[HSE06] 4H-carborundum, titanium–hydrogen defect pair (Ti_Si–H_i), energetically preferred configuration in each charge state (remark: not checked against measurements): change in formation energy at a hydrostatic volume change of -1.5% (charge -1, Fermi level at the valence band top) = 172 meV, change in formation energy at a hydrostatic volume change of +1.5% (charge -1, Fermi level at the valence band top) = -169 meV, change in formation energy at -2% biaxial strain in the (001) plane (charge -1, Fermi level at the valence band top) = 352 meV, change in formation energy at +2% biaxial strain in the (001) plane (charge -1, Fermi level at the valence band top) = -558 meV, change in formation energy at -1% strain under uniaxial stress along [100] in the most favourable orientation (charge -1, Fermi level at the valence band top) = 17 meV, change in formation energy at +1% strain under uniaxial stress along [100] in the most favourable orientation (charge -1, Fermi level at the valence band top) = -129 meV
[HSE06] aluminium nitride (AlN), beryllium–carbon defect pair (Be_Al–C_N), energetically preferred configuration in each charge state (remark: not checked against measurements): change in formation energy at a hydrostatic volume change of -1.5% (charge -1, Fermi level at the valence band top) = 7 meV, change in formation energy at a hydrostatic volume change of +1.5% (charge -1, Fermi level at the valence band top) = -15 meV, change in formation energy at -2% biaxial strain in the (001) plane (charge -1, Fermi level at the valence band top) = 230 meV, change in formation energy at +2% biaxial strain in the (001) plane (charge -1, Fermi level at the valence band top) = -258 meV, change in formation energy at -1% strain under uniaxial stress along [100] in the most favourable orientation (charge -1, Fermi level at the valence band top) = 46 meV, change in formation energy at +1% strain under uniaxial stress along [100] in the most favourable orientation (charge -1, Fermi level at the valence band top) = -48 meV
[HSE06] ordered Hf0.5Zr0.5O2 (Pc, No. 7), nitrogen–scandium defect pair (N_O–Sc_Hf), atomically ordered alloy, global-minimum geometry for each charge state q (remark: the supercell may bias an open shell's anisotropy; not checked against measurements): change in formation energy at a hydrostatic volume change of -1.5% (charge +1, Fermi level at the valence band top) = 89 meV, change in formation energy at a hydrostatic volume change of +1.5% (charge +1, Fermi level at the valence band top) = -95 meV, change in formation energy at -2% biaxial strain in the (001) plane (charge +1, Fermi level at the valence band top) = 44 meV, change in formation energy at -1% strain under uniaxial stress along [100] (charge +1, Fermi level at the valence band top) = -23 meV, change in formation energy at +1% strain under uniaxial stress along [100] (charge +1, Fermi level at the valence band top) = 21 meV
[HSE06] diamond (carbon), boron–beryllium defect pair (B_C–Be_C), energetically preferred configuration in each charge state: change in formation energy at a hydrostatic volume change of -1.5% (charge -1, Fermi level at the valence band top) = 256 meV, change in formation energy at a hydrostatic volume change of +1.5% (charge -1, Fermi level at the valence band top) = -257 meV, change in formation energy at -2% biaxial strain in the (001) plane in the most favourable orientation (charge -1, Fermi level at the valence band top) = 392 meV, change in formation energy at +2% biaxial strain in the (001) plane in the most favourable orientation (charge -1, Fermi level at the valence band top) = -905 meV, change in formation energy at -1% strain under uniaxial stress along [110] in the most favourable orientation (charge -1, Fermi level at the valence band top) = 20 meV, change in formation energy at +1% strain under uniaxial stress along [110] in the most favourable orientation (charge -1, Fermi level at the valence band top) = -271 meV
[HSE06] zinc monoxide (ZnO), sodium–sodium defect pair (Na_Zn–Na_Zn), energetically preferred configuration in each charge state (remark: not checked against measurements): change in formation energy at a hydrostatic volume change of -1.5% (charge -1, Fermi level at the valence band top) = 160 meV, change in formation energy at a hydrostatic volume change of +1.5% (charge -1, Fermi level at the valence band top) = -166 meV, change in formation energy at -2% biaxial strain in the (001) plane (charge -1, Fermi level at the valence band top) = 241 meV, change in formation energy at +2% biaxial strain in the (001) plane (charge -1, Fermi level at the valence band top) = -326 meV, change in formation energy at -1% strain under uniaxial stress along [100] in the most favourable orientation (charge -1, Fermi level at the valence band top) = 20 meV, change in formation energy at +1% strain under uniaxial stress along [100] in the most favourable orientation (charge -1, Fermi level at the valence band top) = -61 meV
[HSE06] HfSiO4 (I41/amd), La on Hf's site next to P on Si's site, in its lowest form at each charge (remark: not checked against measurements): change in formation energy at a hydrostatic volume change of -1.5% (charge 0) = 347 meV, change in formation energy at a hydrostatic volume change of +1.5% (charge 0) = -341 meV, change in formation energy at -2% biaxial strain in the (001) plane (charge 0) = 748 meV, change in formation energy at +2% biaxial strain in the (001) plane (charge 0) = -698 meV, change in formation energy at -1% strain under uniaxial stress along [100] in the most favourable orientation (charge 0) = 174 meV, change in formation energy at +1% strain under uniaxial stress along [100] in the most favourable orientation (charge 0) = -173 meV
[HSE06] zinc-blende GaSb (F-43m), Ga on Sb's site next to Ga on Sb's site, in its lowest form at each charge (remark: the pair may not be bound; not checked against measurements): change in formation energy at a hydrostatic volume change of -1.5% (charge -3, Fermi level at the valence band top) = -70 meV, change in formation energy at -2% biaxial strain in the (001) plane in the most favourable orientation (charge -3, Fermi level at the valence band top) = -448 meV, change in formation energy at -1% strain under uniaxial stress along [110] in the most favourable orientation (charge -3, Fermi level at the valence band top) = -261 meV, change in formation energy at +1% strain under uniaxial stress along [110] in the most favourable orientation (charge -3, Fermi level at the valence band top) = -96 meV
[HSE06] diamond cubic Si (Fd-3m), In on Si's site next to Pt on Si's site, in its lowest form at each charge (remark: the spin is unsure): change in formation energy at a hydrostatic volume change of -1.5% (charge -1, Fermi level at the valence band top) = 84 meV, change in formation energy at a hydrostatic volume change of +1.5% (charge -1, Fermi level at the valence band top) = -84 meV, change in formation energy at -2% biaxial strain in the (001) plane in the most favourable orientation (charge -1, Fermi level at the valence band top) = -154 meV, change in formation energy at +2% biaxial strain in the (001) plane in the most favourable orientation (charge -1, Fermi level at the valence band top) = -472 meV, change in formation energy at -1% strain under uniaxial stress along [110] in the most favourable orientation (charge -1, Fermi level at the valence band top) = -109 meV, change in formation energy at +1% strain under uniaxial stress along [110] in the most favourable orientation (charge -1, Fermi level at the valence band top) = -205 meV
[HSE06] disilicon dinitride oxide (Si2N2O) (Cmc21, No. 36), nitrogen–vacancy defect pair (N_O–V_O), energetically preferred configuration in each charge state (remark: the supercell may bias an open shell's anisotropy; not checked against measurements): change in formation energy at a hydrostatic volume change of -1.5% (charge 0) = -78 meV, change in formation energy at -2% biaxial strain in the (001) plane (charge 0) = -313 meV, change in formation energy at -1% strain under uniaxial stress along [100] (charge 0) = -137 meV
[HSE06] bixbyite In2O3 (Ia-3), N on O's site next to Ti on In's site, in its lowest form at each charge (remark: the supercell may bias an open shell's anisotropy; not checked against measurements): change in formation energy at a hydrostatic volume change of -1.5% (charge +3, Fermi level at the valence band top) = 56 meV, change in formation energy at a hydrostatic volume change of +1.5% (charge +3, Fermi level at the valence band top) = -62 meV, change in formation energy at -2% biaxial strain in the (001) plane in the most favourable orientation (charge +3, Fermi level at the valence band top) = 24 meV, change in formation energy at +2% biaxial strain in the (001) plane in the most favourable orientation (charge +3, Fermi level at the valence band top) = -97 meV, change in formation energy at -1% strain under uniaxial stress along [110] in the most favourable orientation (charge +3, Fermi level at the valence band top) = -8 meV, change in formation energy at +1% strain under uniaxial stress along [110] in the most favourable orientation (charge +3, Fermi level at the valence band top) = -28 meV
[HSE06] indium monophosphide (InP), zirconium atom occupying an indium lattice site (Zr_In), energetically preferred configuration in each charge state: change in formation energy at a hydrostatic volume change of -1.5% (charge +1, Fermi level at the valence band top) = 24 meV, change in formation energy at a hydrostatic volume change of +1.5% (charge +1, Fermi level at the valence band top) = -22 meV, change in formation energy at -2% biaxial strain in the (001) plane (charge +1, Fermi level at the valence band top) = 90 meV, change in formation energy at +2% biaxial strain in the (001) plane (charge +1, Fermi level at the valence band top) = 90 meV, change in formation energy at -1% strain under uniaxial stress along [110] (charge +1, Fermi level at the valence band top) = 56 meV, change in formation energy at +1% strain under uniaxial stress along [110] (charge +1, Fermi level at the valence band top) = 23 meV
[HSE06] beta-gallium sesquioxide, beryllium–titanium defect pair (Be_Ga–Ti_Ga), energetically preferred configuration in each charge state (remark: not checked against measurements): change in formation energy at a hydrostatic volume change of -1.5% (charge 0) = -117 meV, change in formation energy at a hydrostatic volume change of +1.5% (charge 0) = 107 meV, change in formation energy at -2% biaxial strain in the (001) plane (charge 0) = -264 meV, change in formation energy at +2% biaxial strain in the (001) plane (charge 0) = 244 meV, change in formation energy at -1% strain under uniaxial stress along [100] (charge 0) = -19 meV, change in formation energy at +1% strain under uniaxial stress along [100] (charge 0) = 19 meV
[HSE06] monoclinic hafnium(IV) oxide, carbon–sulfur defect pair (C_O–S_O), energetically preferred configuration in each charge state (remark: the supercell may bias an open shell's anisotropy; not checked against measurements): change in formation energy at a hydrostatic volume change of -1.5% (charge +1, Fermi level at the valence band top) = 109 meV, change in formation energy at a hydrostatic volume change of +1.5% (charge +1, Fermi level at the valence band top) = -145 meV, change in formation energy at -2% biaxial strain in the (001) plane (charge +1, Fermi level at the valence band top) = 469 meV, change in formation energy at +2% biaxial strain in the (001) plane (charge +1, Fermi level at the valence band top) = -491 meV, change in formation energy at -1% strain under uniaxial stress along [100] (charge +1, Fermi level at the valence band top) = 41 meV, change in formation energy at +1% strain under uniaxial stress along [100] (charge +1, Fermi level at the valence band top) = -55 meV
[HSE06] aluminium arsenide (AlAs), silicon–vacancy defect pair (Si_Al–V_Al), energetically preferred configuration in each charge state (remark: the spin is unsure; not checked against measurements): change in formation energy at a hydrostatic volume change of -1.5% (charge 0) = -101 meV, change in formation energy at a hydrostatic volume change of +1.5% (charge 0) = 78 meV, change in formation energy at -2% biaxial strain in the (001) plane in the most favourable orientation (charge 0) = -257 meV, change in formation energy at +2% biaxial strain in the (001) plane in the most favourable orientation (charge 0) = 10 meV, change in formation energy at -1% strain under uniaxial stress along [110] in the most favourable orientation (charge 0) = -57 meV, change in formation energy at +1% strain under uniaxial stress along [110] in the most favourable orientation (charge 0) = -19 meV
[HSE06] zinc monoselenide (ZnSe), germanium atom occupying a zinc lattice site (Ge_Zn), energetically preferred configuration in each charge state (remark: not checked against measurements): change in formation energy at a hydrostatic volume change of -1.5% (charge +1, Fermi level at the valence band top) = 69 meV, change in formation energy at a hydrostatic volume change of +1.5% (charge +1, Fermi level at the valence band top) = -67 meV, change in formation energy at -2% biaxial strain in the (001) plane (charge +1, Fermi level at the valence band top) = 133 meV, change in formation energy at +2% biaxial strain in the (001) plane (charge +1, Fermi level at the valence band top) = 18 meV, change in formation energy at -1% strain under uniaxial stress along [110] (charge +1, Fermi level at the valence band top) = 63 meV, change in formation energy at +1% strain under uniaxial stress along [110] (charge +1, Fermi level at the valence band top) = 4 meV
[HSE06] monoclinic ZrO2 (P21/c), Ge on Zr's site next to N on O's site, in its lowest form at each charge (remark: not checked against measurements): change in formation energy at a hydrostatic volume change of -1.5% (charge +3, Fermi level at the valence band top) = 29 meV, change in formation energy at a hydrostatic volume change of +1.5% (charge +3, Fermi level at the valence band top) = -75 meV, change in formation energy at -2% biaxial strain in the (001) plane (charge +3, Fermi level at the valence band top) = -60 meV, change in formation energy at +2% biaxial strain in the (001) plane (charge +3, Fermi level at the valence band top) = -210 meV, change in formation energy at -1% strain under uniaxial stress along [100] (charge +3, Fermi level at the valence band top) = 9 meV, change in formation energy at +1% strain under uniaxial stress along [100] (charge +3, Fermi level at the valence band top) = -27 meV
[HSE06] α-Al2O3 (R-3c), Hf on Al's site next to Y on Al's site, in its lowest form at each charge (remark: not checked against measurements): change in formation energy at a hydrostatic volume change of -1.5% (charge -1, Fermi level at the valence band top) = 700 meV, change in formation energy at a hydrostatic volume change of +1.5% (charge -1, Fermi level at the valence band top) = -688 meV, change in formation energy at -2% biaxial strain in the (001) plane (charge -1, Fermi level at the valence band top) = 1421 meV, change in formation energy at +2% biaxial strain in the (001) plane (charge -1, Fermi level at the valence band top) = -1579 meV, change in formation energy at -1% strain under uniaxial stress along [100] in the most favourable orientation (charge -1, Fermi level at the valence band top) = 200 meV, change in formation energy at +1% strain under uniaxial stress along [100] in the most favourable orientation (charge -1, Fermi level at the valence band top) = -327 meV
[HSE06] rutile tin(IV) oxide, aluminum–tantalum defect pair (Al_Sn–Ta_Sn), energetically preferred configuration in each charge state (remark: not checked against measurements): change in formation energy at a hydrostatic volume change of -1.5% (charge 0) = -197 meV, change in formation energy at a hydrostatic volume change of +1.5% (charge 0) = 186 meV, change in formation energy at -2% biaxial strain in the (001) plane (charge 0) = -236 meV, change in formation energy at +2% biaxial strain in the (001) plane (charge 0) = 181 meV, change in formation energy at -1% strain under uniaxial stress along [100] (charge 0) = -21 meV, change in formation energy at +1% strain under uniaxial stress along [100] (charge 0) = 23 meV
[HSE06] α-quartz silicon(IV) oxide (P3221, No. 154), arsenic–hafnium defect pair (As_Si–Hf_Si), energetically preferred configuration in each charge state (remark: not checked against measurements): change in formation energy at a hydrostatic volume change of -1.5% (charge +1, Fermi level at the valence band top) = 53 meV, change in formation energy at a hydrostatic volume change of +1.5% (charge +1, Fermi level at the valence band top) = -44 meV, change in formation energy at -2% biaxial strain in the (001) plane (charge +1, Fermi level at the valence band top) = 118 meV, change in formation energy at +2% biaxial strain in the (001) plane (charge +1, Fermi level at the valence band top) = -77 meV, change in formation energy at -1% strain under uniaxial stress along [100] in the most favourable orientation (charge +1, Fermi level at the valence band top) = -37 meV, change in formation energy at +1% strain under uniaxial stress along [100] in the most favourable orientation (charge +1, Fermi level at the valence band top) = -50 meV
[HSE06] cubic yttrium sesquioxide (Ia-3, No. 206), aluminum–zirconium defect pair (Al_Y–Zr_Y), energetically preferred configuration in each charge state (remark: not checked against measurements): change in formation energy at a hydrostatic volume change of -1.5% (charge +1, Fermi level at the valence band top) = -222 meV, change in formation energy at a hydrostatic volume change of +1.5% (charge +1, Fermi level at the valence band top) = 205 meV, change in formation energy at -2% biaxial strain in the (001) plane in the most favourable orientation (charge +1, Fermi level at the valence band top) = -314 meV, change in formation energy at +2% biaxial strain in the (001) plane in the most favourable orientation (charge +1, Fermi level at the valence band top) = 282 meV, change in formation energy at -1% strain under uniaxial stress along [110] in the most favourable orientation (charge +1, Fermi level at the valence band top) = -119 meV, change in formation energy at +1% strain under uniaxial stress along [110] in the most favourable orientation (charge +1, Fermi level at the valence band top) = -17 meV
[HSE06] wurtzite beryllium monoxide, lithium–hydrogen defect pair (Li_Be–H_i), energetically preferred configuration in each charge state (remark: the pair may not be bound; not checked against measurements): change in formation energy at a hydrostatic volume change of -1.5% (charge -2, Fermi level at the valence band top) = 273 meV, change in formation energy at a hydrostatic volume change of +1.5% (charge -2, Fermi level at the valence band top) = -270 meV, change in formation energy at -2% biaxial strain in the (001) plane (charge -2, Fermi level at the valence band top) = 542 meV, change in formation energy at +2% biaxial strain in the (001) plane (charge -2, Fermi level at the valence band top) = -807 meV, change in formation energy at -1% strain under uniaxial stress along [100] in the most favourable orientation (charge -2, Fermi level at the valence band top) = 112 meV, change in formation energy at +1% strain under uniaxial stress along [100] in the most favourable orientation (charge -2, Fermi level at the valence band top) = -158 meV
[HSE06] gallium monoarsenide (GaAs), rhenium atom occupying a gallium lattice site (Re_Ga), energetically preferred configuration in each charge state (remark: a doubtful electronic state): change in formation energy at a hydrostatic volume change of -1.5% (charge +1, Fermi level at the valence band top) = 9 meV, change in formation energy at a hydrostatic volume change of +1.5% (charge +1, Fermi level at the valence band top) = -7 meV, change in formation energy at -2% biaxial strain in the (001) plane (charge +1, Fermi level at the valence band top) = 72 meV, change in formation energy at +2% biaxial strain in the (001) plane (charge +1, Fermi level at the valence band top) = 114 meV, change in formation energy at -1% strain under uniaxial stress along [110] (charge +1, Fermi level at the valence band top) = 58 meV, change in formation energy at +1% strain under uniaxial stress along [110] (charge +1, Fermi level at the valence band top) = 33 meV
[HSE06] diamond-cubic Ge (Fd-3m), vacancy of Ge next to interstitial F, in its lowest form at each charge (remark: the spin is unsure): change in formation energy at a hydrostatic volume change of -1.5% (charge -1, Fermi level at the valence band top) = -20 meV, change in formation energy at a hydrostatic volume change of +1.5% (charge -1, Fermi level at the valence band top) = 6 meV, change in formation energy at -1% strain under uniaxial stress along [110] in the most favourable orientation (charge -1, Fermi level at the valence band top) = -138 meV, change in formation energy at +1% strain under uniaxial stress along [110] in the most favourable orientation (charge -1, Fermi level at the valence band top) = -87 meV
[HSE06] BN (F-43m), C on B's site next to C on B's site, in its lowest form at each charge (remark: not checked against measurements): change in formation energy at a hydrostatic volume change of -1.5% (charge +1, Fermi level at the valence band top) = -5 meV, change in formation energy at a hydrostatic volume change of +1.5% (charge +1, Fermi level at the valence band top) = 4 meV, change in formation energy at -2% biaxial strain in the (001) plane in the most favourable orientation (charge +1, Fermi level at the valence band top) = 60 meV, change in formation energy at +2% biaxial strain in the (001) plane in the most favourable orientation (charge +1, Fermi level at the valence band top) = 130 meV, change in formation energy at -1% strain under uniaxial stress along [110] in the most favourable orientation (charge +1, Fermi level at the valence band top) = -26 meV, change in formation energy at +1% strain under uniaxial stress along [110] in the most favourable orientation (charge +1, Fermi level at the valence band top) = -48 meV
[PBEsol] rocksalt zirconium(III) nitride (Fm-3m, No. 225), hafnium atom occupying a zirconium lattice site (Hf_Zr) (remark: not checked against measurements): change in formation energy at a hydrostatic volume change of -1.5% = -19 meV, change in formation energy at a hydrostatic volume change of +1.5% = 18 meV, change in formation energy at -2% biaxial strain in the (001) plane = -44 meV, change in formation energy at +2% biaxial strain in the (001) plane = 37 meV, change in formation energy at -1% strain under uniaxial stress along [100] = -9 meV, change in formation energy at +1% strain under uniaxial stress along [100] = 8 meV
[HSE06] zincblende Si0.5Ge0.5, iron atom occupying a silicon lattice site (Fe_Si), atomically ordered alloy, global-minimum geometry for each charge state q (remark: the spin is unsure; not checked against measurements): change in formation energy at a hydrostatic volume change of -1.5% (charge 0) = 26 meV, change in formation energy at a hydrostatic volume change of +1.5% (charge 0) = -28 meV, change in formation energy at -2% biaxial strain in the (001) plane in the most favourable orientation (charge 0) = -82 meV, change in formation energy at +2% biaxial strain in the (001) plane in the most favourable orientation (charge 0) = -185 meV, change in formation energy at -1% strain under uniaxial stress along [110] in the most favourable orientation (charge 0) = -59 meV, change in formation energy at +1% strain under uniaxial stress along [110] in the most favourable orientation (charge 0) = -42 meV
[HSE06] beta-trisilicon tetranitride (P63/m, No. 176), silicon–titanium defect pair (Si_N–Ti_Si), energetically preferred configuration in each charge state (remark: the supercell may bias an open shell's anisotropy; not checked against measurements): change in formation energy at a hydrostatic volume change of -1.5% (charge 0) = 108 meV, change in formation energy at a hydrostatic volume change of +1.5% (charge 0) = -123 meV, change in formation energy at -2% biaxial strain in the (001) plane (charge 0) = 572 meV, change in formation energy at +2% biaxial strain in the (001) plane (charge 0) = -716 meV, change in formation energy at -1% strain under uniaxial stress along [100] in the most favourable orientation (charge 0) = 77 meV, change in formation energy at +1% strain under uniaxial stress along [100] in the most favourable orientation (charge 0) = -119 meV
[HSE06] gallium mononitride (GaN), oxygen–scandium defect pair (O_N–Sc_Ga), energetically preferred configuration in each charge state (remark: not checked against measurements): change in formation energy at a hydrostatic volume change of -1.5% (charge +1, Fermi level at the valence band top) = 107 meV, change in formation energy at a hydrostatic volume change of +1.5% (charge +1, Fermi level at the valence band top) = -105 meV, change in formation energy at -2% biaxial strain in the (001) plane (charge +1, Fermi level at the valence band top) = 344 meV, change in formation energy at +2% biaxial strain in the (001) plane (charge +1, Fermi level at the valence band top) = -223 meV, change in formation energy at -1% strain under uniaxial stress along [100] in the most favourable orientation (charge +1, Fermi level at the valence band top) = 84 meV, change in formation energy at +1% strain under uniaxial stress along [100] in the most favourable orientation (charge +1, Fermi level at the valence band top) = -32 meV